First-principles data

Compound & System & Functional & Remark & Result \\
\hline
hydrogenated amorphous silicon carbide (SiC:H) with 42% H (modelled as Si40C44H60) & reaction Si-H + H2 → Si-H + H2 of one molecule with one Si-H bond, at one 1.5 Å bond picked for a low product, with the attacked Si bonded to 1 H and 3 C, and the leaving H to 1 Si, before the molecule comes & r2SCAN+rVV10 & the glass is a bond-switching model & net Bader charge of the silicon atom under attack 2.70 e; partial charge (Bader) on the leaving H -0.67 e \\
gaseous diborane (B2H6) & B atom (bonded to 4 H and B; one of 2 alike), gas phase, single molecule & PBEsol ΔSCF on r2SCAN+rVV10 geometries & - & vacuum-referenced B 1s core-level binding energy calibrated against one experimental peak 197.01 eV; ΔBE(B 1s) vs. gas-phase BCl3 (reference B bonded to 3 Cl) -2.97 eV \\